Compound & Symmetry & Case & Method & Volume [Å³/atom] \\
\hline
D03 Cu$_3$Al & - & under uniaxial strain of +2% in the [001] direction & PET-OMAD-S (machine-learned potential) & 12.0 \\
strontium lead phosphide (SrPbP) & No. 129 & at 4.5 GPa & DFT-HSE06 & 27.4 \\
Al1 Ga1 In2 S2 Se2 & No. 6 & - & rVV10 & 26.4 \\
bismuth titanium oxide (Bi$_2$TiO$_5$) & No. 36 & - & DFT-r2SCAN & 15.5 \\
calcium platinum gallium nitride (Ca$_2$PtGaN) & No. 123 & - & PET-OMat-S (machine-learned potential) & 19.8 \\
calcium magnesium telluride (Ca$_2$MgTe$_3$) & No. 164 & - & SCAN+rVV10 & 30.1 \\
intermetallic Ba$_2$AuBi & No. 225 & - & DFT-r2SCAN & 36.3 \\
In3 S1 Se1 & No. 10 & - & DFT (LDA) & 24.2 \\
intermetallic TiCoMo & No. 74 & - & PET-OMat-S (machine-learned potential) & 14.6 \\
O3-LiMoO$_2$ & - & at 6 GPa & DFT-PBEsol & 8.5 \\
lithium lead selenide (Li$_2$Pb$_2$Se$_3$) & No. 12 & - & DFT-PBEsol & 24.6 \\
strontium calcium bismuth fluoride (SrCaBi$_2$F$_{10}$) & No. 5 & - & SOGGA & 13.8 \\
Ag1 Cd1 Cu1 S4 Sn1 & No. 82 & - & r²SCAN+rVV10 & 22.5 \\
tin lead telluride (Sn$_3$PbTe$_4$) & No. 221 & - & PET-OMAD-S (machine-learned potential) & 31.7 \\
F5 K2 P1 & No. 107 & - & mBEEF & 16.6 \\
lanthanum gold oxide (LaAuO$_2$) & No. 166 & biaxial ε$_∥$ = +0.5%, (0001) plane & DFT-HSE06 & 19.5 \\